1. interstitial Ca in a-Si:H with 10 at.% H, charge +1, Fermi level at mid-gap, mean over cells' lowest sites: PBEsol on r2SCAN geometries (remark: not checked against measurements; a learned potential made the glass; the glass settled further in some cells; charge or spin leaves the guest in some cells; this method may prefer other sites) solution energy (against bulk Ca) -1.25 eV, solution energy (against a free Ca atom) -3.36 eV